Calculated properties

With r2SCAN+rVV10, we obtain for NbTaCo in Imma (remark: doubtful: a missing or small moment may come from starting with too little spin, or none) a formation energy of 0.03 eV/atom.
Calculations on zinc blende CdSe with AM05 yield a calculated band gap of 0.55 eV. As measured, it has a band gap of 1.71 eV (zinc blende).
Calculations on A15 Nb3Ge (under uniaxial strain of +3% in the [001] direction, other dimensions fixed) with HSE06 yield a calculated band gap of 0.00 eV. In experiments on unstrained Nb3Ge (A15, Pm-3n), the band gap is 0 eV (a metal, no gap).
Calculations on Cr2Mn3Al in P4/mmm (at p = 5 GPa) with r2SCAN (remark: without LO-TO splitting) yield a highest zone-center phonon of 405 cm-1.
Calculations on MoCo in P4/mmm (+2% biaxial strain in the (001) plane) with PBEsol (remark: without LO-TO splitting) yield a highest zone-center phonon of 228 cm-1.
With MACE-MPA-0+D3(BJ) (machine-learned potential), we obtain for Cs3TlIn2O6 in C2/m a volume of 17.7 Å³/atom.
Calculations on ZnPbP2 in I-42d with PET-MAD-S 1.6 (machine-learned potential) yield a lowest optical phonon at the zone centre (negative if imaginary) of 63.66 cm⁻¹.
With r2SCAN, we obtain for YPd2Al3 in P6/mmm (under biaxial strain of -1.5% in the (10-10) plane) a density of states within about 0.2 eV of the Fermi level of 0.395 states/eV per atom, an energy relative to the unstrained cell of 6.764 meV/atom and a mean in-plane stress, positive in tension of -4.031 GPa.